First-principles data

At the SevenNet-0 (machine-learned potential) level, LaCdSrBaTe4 (space group Imma) (Imma site ordering, fraction of unlike pairs = 50%) shows a formation energy of -1.42 eV/atom.